Simulation summary

1. Hg2 Te3 Zn1 (space group P3m1, No. 156), Sb_Hg (site 1 of 2), 1 in 8: GGA-PBEsol (remark: doubtful) substitution energy E_sub 1.57 eV
2. Mo1 Ni2 Si3 (space group R3m, No. 160): PET-OMat-S (machine-learned potential) formation energy -0.21 eV/atom
3. Co2 Fe3 (space group P4/mmm, No. 123), (110) slab, 5.9 Å film: HSE (remark: doubtful: it includes the strain energy of another functional's geometry) specific surface energy 2.52 J m-2
4. Fe1 In4 N4 Ti7 (space group P-3m1, No. 164), middle pair: r²SCAN (remark: doubtful: the cell, or its vacuum, may be too small for this result) pair interaction energy E_int (negative values indicate attraction) -0.072 eV
5. kesterite copper zinc tin selenide (space group I-4, No. 82), Cr_Cu (site 1 of 2), 1 in 8: r²SCAN substitution energy E_sub 0.25 eV
6. As2 Ba1 Ir2 (space group I4/mmm, No. 139), (101) slab, 15.4 Å film: HSEsol work function Φ 3.92 eV
7. KAuBr3 (space group C2/m), (100) surface, 10.8 Å film: HISS ionization potential 6.48 eV
8. K2NiTe2 (space group C2/m): GGA-PBEsol Hill shear modulus 9.16 GPa, Young's modulus (Voigt–Reuss–Hill average) 24.56 GPa, ν (Hill average) 0.340, aggregate compressional wave velocity VP 2.970 km/s, transverse wave speed cT in a polycrystalline solid 1.461 km/s, θD from elastic constants 156.6 K